When the RuPt (110) surface [No. 129] (5.7 Å film) is calculated with MACE-MPA-0 (machine-learned potential), the surface energy σ is 2.5 J m-2.
We ran HSE on the AgGaSTe (010) surface [No. 9] (4.2 Å film) and found that its surface energy σ is 0.2 J m-2.